DFT results

r²SCAN+rVV10 gives amorphous Ge–Sb–Te (20 at.% Ge, 50 at.% Sb and 30 at.% Te) (remark: a learned potential made the glass) a mass per unit volume of 5.872 g/cm³, a tensile modulus of 28.2 GPa, a mean number of nearest neighbours of 2.99, a mean bond length ⟨d⟩ of 2.794 Å and an energy of formation from the elements of 0.0914 eV per atom. r²SCAN predicts that amorphous Mg35Si30B27Al8 oxide (remark: a learned potential made the glass) has a static dielectric constant ε0 of 6.25. r²SCAN predicts that amorphous Co0.58Fe0.24B0.18 (remark: a learned potential made the glass) has a mass per unit volume of 8.093 g/cm³, a mean number of nearest neighbours of 12.3, a mean bond length ⟨d⟩ of 2.441 Å and an energy of formation from the elements of 0.0211 eV per atom. HSE predicts that amorphous Ge9Si6Se85 (remark: a learned potential made the glass) has a calculated electronic gap not counting tail states of 2.44 eV.